Calculated properties

compound & system & functional & remark & largest depth attained by H along the inward normal from the uppermost host atom (negative above it) [Å] & closest-approach distance r$_{min}$ of the projectile to any selenium atom [Å] & closest-approach distance r$_{min}$ of the projectile to any tungsten atom [Å] & largest kinetic energy acquired by a recoiling Se atom of the target [eV] & largest kinetic energy acquired by a recoiling W atom of the target [eV] \\
\hline
monolayer of WSe2 & one impact of a neutral 25 eV H atom, incident along the normal, on a line that passes 0.51 Å from Se at the top and 1.48 Å from W 1.7 Å below the top, slab at 0 K & r²SCAN molecular dynamics & the pseudopotentials make the closest collision's repulsion too low; one trajectory, not a mean & -0.21 & 0.74 & 2.17 & 1.12 & 0.19 \\